Calculated properties

Calculations on Si2CGe [R3m] with GGA-PBEsol yield a near-Fermi-level density of states (DOS, window half-width ≈ 0.4 eV) of 0.266 states/eV per atom.